DFT results

Ta(NMe2)5 adsorbed on amorphous HfO2 with 6.7 F per nm², coverage 0.84 per nm², intact | r2SCAN+rVV10 (remark: one small patch, and a learned potential made the glass; the surface is metastable, as it has a lower form; a bond of the surface opens) | shortest adsorbate–surface H–Hf distance: 2.36 Å | shortest adsorbate–surface N–Hf distance: 2.27 Å | shortest adsorbate–surface Ta–F distance: 2.21 Å | largest adsorption-induced change in Ta-N bond length: 0.352 Å | largest adsorption-induced change in C-N bond length: 0.038 Å | largest adsorption-induced change in C-H bond length: -0.011 Å